{"compound": "monoclinic Ca₂PtSn₂", "space_group": "C2/m, No. 12", "method": "r2SCAN", "Bader partial charge averaged over Ca sites [e]": 1.39, "Bader partial charge averaged over Pt sites [e]": -1.59, "Bader partial charge averaged over Sn sites [e]": -0.59}
{"compound": "tetragonal MgMoRh₆", "space_group": "P4/mmm, No. 123", "method": "r2SCAN", "modulus of rigidity [GPa]": 133, "Young's modulus E [GPa]": 337, "Poisson's ratio": 0.26, "ρ [g/cm³]": 10.9, "hydrostatic bulk modulus [GPa]": 237, "A_U": 0.66}